## one Cu adatom on H-terminated Ru(0001) with H in every fcc hollow
r2SCAN+rVV10 results
adatom–H bond length (shortest) at the most stable site: 1.83 Å
height above the topmost atom of the clean surface at the most stable adsorption site: 0.96 Å
Bader charge in the most favourable adsorption site: 0.36 e
magnitude of the adatom's Hirshfeld magnetic moment (spin only) at the lowest-energy site: 0.00 μB